DFT results

We ran r²SCAN+U on CoFeO$_{12}$Ta$_4$ (Cmmm, No. 65) and found that its Co-projected ⟨ω$_{ph}$⟩ is 194 1/cm, its Fe-projected ⟨ω$_{ph}$⟩ is 195 1/cm, its Ta-projected ⟨ω$_{ph}$⟩ is 167 1/cm and its O-projected ⟨ω$_{ph}$⟩ is 452 1/cm.
When C$_{10}$H$_{12}$O$_{14}$Y$_2$ (P$\bar{1}$, No. 2) is calculated with r²SCAN+rVV10, the Y-projected ⟨ω$_{ph}$⟩ is 184 1/cm, the H-projected ⟨ω$_{ph}$⟩ is 1669 1/cm, the C-projected ⟨ω$_{ph}$⟩ is 922 1/cm and the O-projected ⟨ω$_{ph}$⟩ is 487 1/cm.
We ran r²SCAN+U on FeVO4·H2O (P-1) and found that its Fe-projected ⟨ω$_{ph}$⟩ is 238 1/cm, its V-projected ⟨ω$_{ph}$⟩ is 418 1/cm, its O-projected ⟨ω$_{ph}$⟩ is 426 1/cm and its H-projected ⟨ω$_{ph}$⟩ is 1643 1/cm.
When FeRuO4 (P21/c) is calculated with r²SCAN+U, the Fe-projected ⟨ω$_{ph}$⟩ is 225 1/cm, the Ru-projected ⟨ω$_{ph}$⟩ is 252 1/cm and the O-projected ⟨ω$_{ph}$⟩ is 451 1/cm.